DFT results

Formula & Case & Functional & Remark & Energy of a triplet state above the singlet [eV] \\
\hline
(010)-oriented freestanding β-Ga2O3 (C2/m) film 5 cation layers thick & orientation given in the axes of a 12.2 × 3.0 × 5.8 Å cell, both faces clean & r2SCAN+rVV10 & not checked against measurements; only metastable; rough & 3.0 \\
T-phase (P42/nmc) ZrO2 (112) film with 8 layers of metal ions and vacuum on both sides & indexed with a = 3.6 Å, b = 3.6 Å, c = 5.2 Å, O adatoms in a peroxo configuration, 1 per 37 Å² cell on each face & r2SCAN+rVV10 & not checked against measurements; rough & 3.5 \\
slab model of the monoclinic HfO2 (111) surface (P21/c, free-standing, 5 cation layers) & O adatoms bound as peroxide, 4 per 49 Å² on each surface & r2SCAN+rVV10 & not checked against measurements; rough & 3.4 \\
T-phase (P42/nmc) Hf0.5Zr0.5O2 (101) film with 5 layers of metal ions and vacuum on both sides & hkl for a 3.6 × 3.6 × 5.2 Å cell, Hf/Zr planes alternating, +4 O (peroxide) per face per 45 Å² & r2SCAN+rVV10 & not checked against measurements; only metastable; rough & 3.2 \\